Computed values

PBEsol gives Ta₂MnPd₉ (I4/mmm) (uniaxially strained by +2.4% along [100], zero transverse strain) (remark: not the ground state) a magnetization M of 0.41 μB per atom.
HSE06 predicts that Mn7CuN2 (P4/mmm) has a magnetization M of 2.63 μB per atom.
LDA predicts that Li₃Dy (Fm-3m) (cell parameters taken from Mg₃Dy) has a magnetization M of 1.20 μB per atom.
LDA gives Fe₇Ni₂ (P-31m) a magnetization M of 2.08 μB per atom.
PBEsol predicts that Co5O8 (F-43m) has a magnetization M of 0.38 μB per atom.
r2SCAN+rVV10 gives CuMn₂Se₄ (C2/m) a magnetization M of 1.00 μB per atom.
r²SCAN gives V₄CdO₁₀ (Amm2) (uniaxial [001] strain of -0.75%) a magnetization M of 0.13 μB per atom.
PBEsol gives PtFe₁₅ (Pm-3m) (uniaxially strained by +1% along [001], zero transverse strain) a magnetization M of 2.24 μB per atom.
r2SCAN+D3(BJ)-ATM gives Y3VO6 (R3) a magnetization M of 0.20 μB per atom.
LDA predicts that TaMoCo3Al3 (Pmm2) has a magnetization M of 0.21 μB per atom.
r²SCAN gives TlNiGaF₆ (P312) a magnetization M of 0.22 μB per atom.
r²SCAN predicts that NbMnNi₂ (I4/mmm) has a magnetization M of 0.70 μB per atom.